First-principles data

tetragonal copper(I) gallium oxide (space group I-42d)
functional: DFT (r2SCAN)
resistivity times mean free path along worst axis: 208 ×10⁻¹⁶ Ω m²